compound	space group	system	method	remark	result
WN2	Fd-3m	Ta substituting for W, 1 in 8	DFT (PBEsol)	doubtful	total magnetization of the cell 0.138 μ_B; largest atomic spin magnetic moment 0.012 μ_B
monoclinic BaRuO₄ (barium ruthenium oxide)	P2₁/c	S atom occupying an O lattice site (S_O) (site 4 of 4), site fraction 1/16	r2SCAN+rVV10	-	total magnetization of the cell 8 μ_B; largest atomic spin magnetic moment 0.928 μ_B
monoclinic calcium monoaluminate	P2₁/m	Fe atom occupying an Al lattice site (Fe_Al) (site 1 of 2), site fraction 1/8	PBEsol+SOC	-	total magnetization of the cell 4.995 μ_B; largest atomic spin magnetic moment 3.963 μ_B; max. abs. orbital moment on a single atom 0.018 μ_B
triclinic copper(II) titanate	P1̄	P atom occupying an O lattice site (P_O) (site 3 of 3), site fraction 1/18	N12	-	total magnetization of the cell 1 μ_B; largest atomic spin magnetic moment 0.285 μ_B
orthorhombic W₆PCl₁₇	Imm2	neutral Cl vacancy defect (Vac_Cl) (site 2 of 8), periodic cell with 24 atoms	r2SCAN+D3(BJ)	-	total magnetization of the cell 3 μ_B; largest atomic spin magnetic moment 0.566 μ_B
rhombohedral Sc₂In₃N₅ (scandium indium nitride)	R3m	neutral Sc vacancy defect (Vac_Sc) (site 2 of 2), periodic cell with 30 atoms	hybrid DFT (HSE06)	-	total magnetization of the cell 3 μ_B; largest atomic spin magnetic moment 0.593 μ_B
monoclinic strontium tungsten oxide	C2/c	Ga atom occupying a W lattice site (Ga_W), site fraction 1/4	AM05+U	-	total magnetization of the cell 3 μ_B; largest atomic spin magnetic moment 0.575 μ_B
Sr3V2O8	R-3m	In substituting for Sr (10-fold site), 16.7% In	DFT (PBEsol)	doubtful	total magnetization of the cell 0.124 μ_B; largest atomic spin magnetic moment 0.030 μ_B